Calculated properties

Pt6Sn2B (space group C2/m) by r2SCAN => reflectivity (450 nm) 54 %, reflectivity (550 nm) 55 %, reflectivity (633 nm) 55 %, reflectivity (650 nm) 55 %
Mg2Co3Sn (space group R-3m) by r2SCAN => reflectivity (450 nm) 52 %, reflectivity (550 nm) 55 %, reflectivity (633 nm) 57 %, reflectivity (650 nm) 57 %